With optB88-vdW, we obtain for HfZrTiTe6 (R3) a formation energy of -0.9 eV per atom. With PBE0, we obtain for BeHgS2 (R3m) a computed smallest direct gap of 2.554 eV.